- Ba<sub>6</sub>PtAg (P-31c): r²SCAN formation energy -0.34 eV/atom
- (112) ZrPdGe surface (Pnma): r²SCAN work function 4.30 eV
- Sb<sub>3</sub>AsS<sub>6</sub> (Pmc2<sub>1</sub>): G0W0 with spin-orbit coupling calculated band gap 1.48 eV
- 6H-SrMnO<sub>3</sub>: r²SCAN density 5.59 g/cm³, energy above competing phases 6 meV/atom, cohesive energy 5.33 eV/atom
- calcite-type InBO3 (R-3c): derived from AMSET without the carriers' screening of phonons (r²SCAN's bands fitted to HSE06's, with spin-orbit coupling), and from the phonons' Boltzmann equation (r²SCAN) peak figure of merit with electrons at 900 K for the lattice scaled from 300 K 0.0368
- Ca<sub>8</sub>N<sub>5</sub> (C2/m): r²SCAN spin polarisation of the current, negative for the minority spin -15 %, lowest plasma frequency of any direction 1.06 eV, highest plasma frequency of any direction 1.32 eV, resistivity times mean free path 97.4 10⁻¹⁶ Ω m², resistivity times mean free path, along the best axis 74.5 10⁻¹⁶ Ω m², resistivity times mean free path, along the worst axis 141.7 10⁻¹⁶ Ω m²
- (211) GdPd<sub>2</sub>O<sub>4</sub> surface (I4<sub>1</sub>/a): r²SCAN surface energy 1.41 J/m2
- Mn2Ir (Cmmm): r²SCAN density 12.13 g/cm³, energy above competing phases -21 meV/atom, cohesive energy 4.95 eV/atom, states at Fermi level 0.26 per eV per atom
- Zr<sub>3</sub>AlN (Cmcm): r²SCAN resistivity at 300 K 31.8 μΩ cm
- Cs<sub>2</sub>KMoBr<sub>6</sub> (Fm-3m): an independent-particle absorption spectrum (r²SCAN+U+rVV10) limiting solar efficiency of a film 30 nm thick 0.0 %
- Zr2Ni12P7 (P-6): linear response in r²SCAN electron-phonon coupling λ 0.25
- Zn<sub>2</sub>TaN<sub>3</sub> (Cmc2<sub>1</sub>): Boltzmann equation in r²SCAN share of the lattice thermal conductivity that is tunnelling between modes at 300 K by the Boltzmann equation in r2SCAN 0.81 %, ratio of the lattice thermal conductivity in r2SCAN at 300 K in the best direction to that in the worst 1.17, lattice thermal conductivity in r2SCAN at 300 K in the worst direction 21.52 W/(m K), mean width of the phonons, as a share of their frequency, in r2SCAN at 300 K 0.8 %, mean lattice thermal conductivity at 300 K by the Boltzmann equation in r2SCAN 22.89 W/(m K)
- Hf<sub>2</sub>Ti<sub>3</sub>C<sub>4</sub> (C2/m): the Boltzmann equation for a metal (on r²SCAN's electron-phonon coupling, with PBEsol's spin-orbit correction) mean free path of electrons at 300 K in r2SCAN, with any correction for spin-orbit coupling 11.6 nm, phonon-limited resistivity at 300 K 18.61 μΩ cm, resistivity at 300 K of a square wire 8 nm wide in r2SCAN, with any correction for spin-orbit coupling 31.6 μΩ cm, Drude lifetime of the electrons at 300 K in r2SCAN, with any correction for spin-orbit coupling 21.5 fs, ratio of the highest to the lowest resistivity by direction in r2SCAN, with any correction for spin-orbit coupling 2.45, phonon-limited resistivity at 300 K along the best direction in r2SCAN, with any correction for spin-orbit coupling 14.01 μΩ cm
- Ca<sub>4</sub>MnSe<sub>5</sub> (I-4): derived from displacements and Berry phases for the dielectric response (r²SCAN+rVV10) mean frequency of the polar vibrations 211 cm⁻¹
- GeSiTe3 (P-31m): r²SCAN+rVV10 shear modulus 13 GPa, Young's modulus 35 GPa
- tetragonal WGaSr<sub>3</sub>O<sub>7</sub> (I4mm, No. 107): r²SCAN+U volume 13.4 Å³/atom